DFT results

compound	case	method	remark	energy relative to the polar phase [meV per 8-atom cell]
an NbOI2-type monolayer of NbOI2	at +1% biaxial strain, in a form with the cell's two metals shifted opposite ways, on the polar form's lattice	GGA-PBEsol	not checked against measurements	2.29
TaOFCl monolayer adopting the NbOI2 structure, bridging Cl and F alternating, metals dimerized across Cl	zero-polarization structure, full cell relaxation	r²SCAN	not checked against measurements; it has no polar well	0.0